DFT results

amorphous InGaZnO4 with a low mass density of 4.75 g cm⁻³, In atom (with a share of the trapped electrons; neighbours O at 2.24, 2.25, 2.44 and 2.63 Å; nearest metal Ga at 3.15 Å; 3.74 Å from the defect) at an O vacancy holding one H (charge -1; as H on metal; the missing O was bonded to 2 In and 1 Ga; nearest metals Ga at 1.7 Å, In at 2.6 Å, Ga at 3.2 Å, Zn at 3.3 Å and In at 3.5 Å) | r²SCAN ΔSCF (remark: not checked against measurements; a learned potential made the glass; it may ionize in a larger cell; metals trap two of the electrons, and in HSE06 such forms are almost never as stable as charge +1; without the cell's charged background, about 0.2 eV higher per unit of positive charge) | core-electron binding energy shift ΔCEBE of In 3d from the In mean in the defect-free film: -1.32 eV
bixbyite indium oxide, F in an interstitial position, charge -1, atom: In with 6 O at 2.15 to 2.32 Å and 1 F at 2.23 Å, 2.2 Å from the defect | HSE06 ΔSCF on r²SCAN geometries (remark: such values missed their lab check, which had only other elements) | In 3d BE shift referenced to the same crystallographic site in the pristine host: -0.35 eV | In 3d BE shift referenced to the mean over In sites in the pristine host: -0.34 eV